Calculated properties

Hg2CdTeSe2 (Cmc21, #36) by r2SCAN+rVV10 => B0 49 GPa
AgZnInTe3 (Cm, #8) by r2SCAN+rVV10 => ΔHf -0.38 eV per atom
Y3VO6 (Cmc21) by HSE => ΔHf -3.43 eV per atom
V13Rh3 (Pm-3m, #221) by r²SCAN => elastic shear modulus 83 GPa, elastic modulus 223 GPa
Ti2VO5 (C2/c, #15) by r2SCAN+U => ΔHf -3.04 eV per atom
MnNbOF5·4H2O (P21, #4), (001) facet by r2SCAN+rVV10 => specific surface energy 0.42 J m-2
Li4SnSe4 (Pnma) by r2SCAN+rVV10 => net magnetic moment μ 0.00 Bohr magnetons per atom
BaW2O6 (C2/m) by HSE => theoretical band gap Eg 2.49 eV
C7H4OClF (P21/c, #14), (101) facet by r2SCAN+rVV10 => specific surface energy 0.16 J m-2
NiHg4 (Im-3m, #229) by r²SCAN => theoretical band gap Eg 0.00 eV
Ni2Ta8O15 (C2/c) by r²SCAN => elastic shear modulus 93 GPa, elastic modulus 243 GPa
InAl2Sb3 (Cc, #9) by HSE => theoretical direct gap Eg^dir 1.62 eV
reidite (zirconium orthosilicate), species: Al by r²SCAN => energy liberated by reaction with solid Al 1.31 eV per Al atom, mass of Al taken up in step 1 relative to initial sample mass 39.3 %
Mn2FeSn3 (Cmmm, #65) by r²SCAN => D_calc 7.47 g/cm^3, decomposition energy (negative if stable) 18 meV/atom, energy of cohesion 3.50 eV per atom, DOS at EF 0.38 per eV per atom
zinc-blende gallium antimonide by r²SCAN => average volume per atom 28.8 Å3/atom
LaAg2Bi2 (Cmcm, #63) by r2SCAN+rVV10 => ΔHf -0.53 eV per atom
Y2CoC (Cmcm, #63) by r²SCAN (remark: the magnetic order is undecided) => maximum magnetic moment on an individual atom 1.59 μ_B, spontaneous magnetization 0.00 T, absolute DOS spin polarization at EF 0.00 %, energy change from FM to the most stable non-FM ordering -3 meV per magnetic atom
CaCoNiSi2 (I-4m2, #119) by GGA-PBEsol => average volume per atom 14.7 Å3/atom
Mg2CoCr3S8 (R-3m, #166) by r²SCAN => net magnetic moment μ 0.00 Bohr magnetons per atom
Ba10Gd3Y2Cu15O35 (Pmmm, #47) by r²SCAN => maximum magnetic moment on an individual atom 6.88 μ_B, spontaneous magnetization 0.00 T, absolute DOS spin polarization at EF 0.00 %, energy change from FM to the most stable non-FM ordering -95 meV per magnetic atom
cobalt arsenic sulfide (Pmn21, #31) by r²SCAN => D_calc 6.23 g/cm^3, decomposition energy (negative if stable) -64 meV/atom; vs expt.: CoAsS (Pca21): density 6.33 g/cm³
Mg3VO4 (P2/c) by spin-polarised G0W0@HSE06 => HSE06+G0W0 offset of the lowest empty d level above the conduction band minimum 1.72 eV
cubic aluminium phosphide by diffusion Monte Carlo on cohesion (with LDA's fixed nodes) => E_coh (DMC) 4.17 eV per atom; vs expt.: cohesive energy 4.26 eV per atom
Mn5Ga3 (Cmmm, #65) by r2SCAN+DMFT at 600 K with a fixed double counting => magnetic-ion share of the DMFT DOS at the gap edge where that share is smaller (0 if gapless or if a wide band sets the gap) 0.00 %, DMFT lasting moment m averaged over the Mn sites 2.91 μ_B